Simulation summary

HSE06 on r²SCAN geometries predicts that an O atom (bonded to 2 Ga and 1 Zn; 3.29 Å from the defect) at an O vacancy (charge +2; the missing O was bonded to 1 Ga and 2 Zn; nearest metals Zn at 1.8 Å, Ga at 1.9 Å, Zn at 2.2 Å, Ga at 3.1 Å and Zn at 3.4 Å) in amorphous gallium zinc oxide with an atomic Ga:Zn ratio of 1:2 (remark: such values missed their lab check; a learned potential made the glass; includes a lasting rearrangement of the glass) has a ¹⁷O quadrupolar coupling constant C_Q of 5.52 MHz.
LAK on r²SCAN geometries gives an O atom (bonded to 4 In; 3.95 Å from the defect) at an O vacancy holding one H (charge -1; as H on metal; the missing O was bonded to 2 In, 1 Ga and 1 Zn; nearest metals Ga at 2.1 Å, In at 2.1 Å, Zn at 2.5 Å, In at 2.5 Å and In at 3.6 Å) in amorphous In-Ga-Zn-O (In:Ga:Zn = 3:2:1) (remark: such values missed their lab check; a learned potential made the glass; metals trap two of the electrons, and in HSE06 such forms are almost never as stable as charge +1; includes a lasting rearrangement of the glass) a ¹⁷O quadrupolar coupling constant C_Q of -2.07 MHz.
HSE06 on r²SCAN geometries gives an O atom (bonded to 2 In and 2 Zn; 3.20 Å from the defect) at interstitial H (charge -1; as a hydroxyl; nearest metals Zn at 2.4 Å, Zn at 2.4 Å, Zn at 2.5 Å, In at 2.5 Å and In at 3.1 Å) in amorphous indium zinc oxide with an atomic In:Zn ratio of 5:1 (remark: such values missed their lab check; a learned potential made the glass; metals trap two of the electrons, and in HSE06 such forms are almost never as stable as charge +1; includes a lasting rearrangement of the glass) a ¹⁷O quadrupolar coupling constant C_Q of -2.11 MHz.
HSE06 on r²SCAN geometries gives an O atom (bonded to 2 In, 1 Ga and 1 Zn; 3.10 Å from the defect) at an O vacancy (charge +2; the missing O was bonded to 2 In and 2 Zn; nearest metals Zn at 2.2 Å, Zn at 2.2 Å, Ga at 2.7 Å, In at 2.8 Å and In at 2.9 Å) in amorphous In-Ga-Zn oxide (In:Ga:Zn = 1:1:4) (remark: such values missed their lab check; a learned potential made the glass) a ¹⁷O quadrupolar coupling constant C_Q of 2.25 MHz.